Calculated properties

r2SCAN+rVV10 with HSE06 band edges predicts that CuI(110) (F-43m) covered by Al(110) (Fm-3m) (remark: this method failed a lab check: a barrier's change between two metals on one substrate) has an electron barrier of 1.86 eV and a hole barrier of 0.695 eV.
r2SCAN+rVV10 with HSE06 band edges predicts that I4/mcm CuAl2(101) on P-4m2 AlInP2(100) [zincblende (110)] (remark: this method failed a lab check: a barrier's change between two metals on one substrate) has an electron barrier of 1.01 eV and a hole barrier of 1.18 eV.
r2SCAN+rVV10 with HSE06 band edges gives an Ag(111) contact to 1L-ZrS2 (remark: this method failed a lab check: a barrier's change between two contacts, against spectra) an electron barrier of 0.291 eV and a hole barrier of 1.70 eV.
r2SCAN with HSE06 band edges predicts that the Re/InAlAs2(001) interface (remark: this method failed a lab check: a barrier's change between two contacts on one III–V crystal; this method failed a lab check: a barrier's change between two nitrides or other such compounds on Si or Ge) has an electron barrier of 0.587 eV and a hole barrier of 0.773 eV.
r2SCAN+rVV10 with HSE06 band edges gives Rb2S5(001) (P2_12_12_1) covered by TiN(100) (Fm-3m) (remark: this method failed a lab check: a barrier's change between two metals on one substrate) an electron barrier of 1.66 eV and a hole barrier of 1.09 eV.
r2SCAN+rVV10 with HSE06 band edges predicts that the Ir(111)/CaF2(111) interface has an electron barrier of 4.47 eV.
r2SCAN+rVV10 with HSE06 band edges predicts that Ca4As2O(001) (I4/mmm) covered by MoP(10-10) (P-6m2) (remark: this method failed a lab check: a barrier's change between two metals on one substrate) has an electron barrier of 1.29 eV and a hole barrier of 0.566 eV.
r2SCAN+rVV10 with HSE06 band edges gives AgLaOS(103) (P4/nmm) covered by Cu3Al(001) (Pmmn) (remark: this method failed a lab check: a barrier's change between two metals on one substrate) an electron barrier of 0.690 eV and a hole barrier of 1.70 eV.